DFT results

Ga₂Ge₂O₇ (P2₁/c, #14), (010) facet, t_film = 4.9 Å by PBEsol → conduction band minimum below the vacuum level 5.65 eV
LaOH (R3̄m, #166), (112̄0) facet, t_film = 10.0 Å by r²SCAN+D4+SOC → ionisation energy 4.13 eV
La₂Lu₂Co₂Sn₅ (Cm, #8) by HSEsol → atomic volume 23.4 Å³ per atom
RhCo3Pt, (11-20) film, about 8 Å thick, with Ni for the outermost Rh by HISS → work function 4.33 eV
ZrBrCl, 2D sheet by TM → ionisation energy 4.41 eV
Cd₂SeTe (I4̄2d, #122), (110) facet, t_film = 6.7 Å by TASK → conduction band minimum below the vacuum level 3.07 eV
CoNi5 (P4/mmm), (110) surface, 5.2 Å film by PBEsol → work function 5.03 eV
HfZr2TiN4 (P-6m2), (11-20) surface, 7.7 Å film by PBEsol → surface formation energy 2.77 J/m2
Ba2Pt3Zn6 (P-62m), (10-10) surface, 6.8 Å film by HISS → work function 2.65 eV
MoBr₂Cl₂ (C2/m, #12) by rVV10 → magnetic moment 0.20 μB/atom
AuCu₄ (C2/m, #12), neutral Au antisite on the Cu site (Au_Cu), 30-atom supercell, Au-rich conditions by r2SCAN → defect formation enthalpy ΔH_f 0.10 eV
SnSiO₄ (F4̄3m, #216) by MVS → calculated band gap 4.26 eV
Nb₂TiC₃ (C2/m, #12), N atom occupying a C lattice site (N_C) (site 1 of 2), 1 in every 18 substituted by PBEsol → ΔE_sub -1.54 eV
SnSi₂Ge₃ (Pmm2, #25), Ga atom occupying a Sn lattice site (Ga_Sn) (site 2 of 2), 1 in every 8 substituted by HSE06 → calculated maximum gap around the Fermi energy 0.329 eV, calculated HOMO-LUMO energy gap ΔE_HL 0.000 eV
Zn₂In₂O₅ (R3m, #160) by r2SCAN → average electron effective mass 0.19 mₑ
antiperovskite Na₃TeH, neutral missing Te atom (v_Te), 40 atoms/cell by HSEsol → calculated maximum gap around the Fermi energy 1.358 eV, calculated HOMO-LUMO energy gap ΔE_HL 0.984 eV
La₂BiS (R3̄m, #166) by r²SCAN+SOC (remark: doubtful: it includes the strain energy of another functional's geometry) → formation energy -1.81 eV atom⁻¹
Nb3GaC (Cmcm), neutral Nb vacancy (15-fold site), 30-atom cell, from the pure elements by r²SCAN+SOC (remark: doubtful: it includes the strain energy of another functional's geometry) → defect formation enthalpy ΔH_f 3.85 eV
Ta₂RuNiSn₂ (I4̄2d, #122) by r2SCAN → atomic volume 18.7 Å³ per atom
MgVCo₂ (P4/mmm, #123), neutral missing Mg atom (Va_Mg), 32 atoms/cell by r²SCAN+rVV10 (remark: doubtful) → near-Fermi-level density of states (DOS, window half-width ≈ 0.4 eV) 0.609 states/eV per atom, spin polarization near the Fermi level 15.04 %, total spin moment per cell 10.18 Bohr magnetons, highest spin moment of any atom 1.117 Bohr magnetons
GeSi5 (Cc), neutral Si vacancy (site 1 of 5), 72-atom cell by HSE06 (remark: doubtful: a hybrid seldom loses a moment, so this one has probably kept a false state from its start) → total spin moment per cell 0.000 Bohr magnetons, highest spin moment of any atom 0.224 Bohr magnetons
Ga3AlNAs3 (Pm), neutral Ga vacancy (site 3 of 3), 32-atom cell by r2SCAN (remark: doubtful: the result may have an error that comes from the set-up or the analysis) → average outward displacement of the defect's nearest neighbors 0.406 Å
geikielite (MgTiO3) (R-3), Mn substituting for Mg, 1 in 8 by rMS-RPBEl → calculated maximum gap around the Fermi energy 1.796 eV, calculated HOMO-LUMO energy gap ΔE_HL 1.796 eV; vs measured: undoped MgTiO3 (R-3): band gap = 3.7 eV (298 K)
In2Ga6N7Sb (Pm), O substituting for N (site 5 of 7), 1 in 14 by SG4 → near-Fermi-level density of states (DOS, window half-width ≈ 0.4 eV) 0.101 states/eV per atom
HfZrTiPd₂Ni₂As₄ (Pm, #6), neutral missing Hf atom (v_Hf), 44-atom cell, chemical potentials of the pure elements by HSE06 (remark: doubtful: it includes the strain energy of another functional's geometry) → defect formation enthalpy ΔH_f 3.87 eV
Ta₈Nb₅ (P1̄, #2), neutral missing Ta atom (v_Ta) (site 3 of 4), 26-atom supercell, Ta-rich conditions by r2SCAN → defect formation enthalpy ΔH_f 3.34 eV
La4YGa5 (P4/mmm), (101) surface, 10.8 Å film by HSE12s → near-Fermi-level density of states (DOS, window half-width ≈ 0.2 eV) 0.651 states/eV per atom
Ba3Ni2RuIr3As6 (F222) by SOGGA (remark: doubtful: it includes the strain energy of another functional's geometry) → mixing enthalpy with respect to I4̄m2 BaRuIrAs₂ and I4̄m2 BaNiIrAs₂ -3.741 meV per atom
La₄IrPdTe₂ (P2/m, #10) by optB88-vdW → near-Fermi-level density of states (DOS, window half-width ≈ 0.4 eV) 0.608 states/eV per atom
Si₄GeSn₃ (Pmm2, #25), Ga atom occupying a Si lattice site (Ga_Si) (site 3 of 3), 1 in every 16 substituted by HSE06 → near-Fermi-level density of states (DOS, window half-width ≈ 0.4 eV) 0.153 states/eV per atom
Co₄Zn (I4/m, #87), (110) facet, t_film = 3.9 Å by HSE06 (remark: doubtful: the run may have ended in a false, metastable or unconverged electronic or spin state) → magnetic moment 1.55 μB/atom
GaAl₂As₃ (P6₃mc, #186), Si atom occupying an As lattice site (Si_As) (next to 4 Al), 1 in every 24 substituted by r²SCAN+D3(BJ)-ATM (remark: doubtful: the moment doesn't fit the electron count, so bands are partly filled on this k-mesh) → total spin moment per cell 0.554 Bohr magnetons, highest spin moment of any atom 0.116 Bohr magnetons